Calculated properties

At the LDA level, W<sub>7</sub>Ta (space group No. 115) shows a density of states within about 0.2 eV of the Fermi level of 0.432 states/eV per atom.
At the r2SCAN level, Al<sub>2</sub>NP (space group No. 166) shows a density of states within about 0.2 eV of the Fermi level of 0.172 states/eV per atom, a mean Fermi velocity of 8.283 10⁵ m/s, a Drude plasma energy (mean over directions) of 5.287 eV, a Drude plasma energy (in the basal plane) of 5.765 eV, a Drude plasma energy (along c) of 4.170 eV and a resistivity times mean free path, ρλ (mean over directions) of 15.57 10⁻¹⁶ Ω m².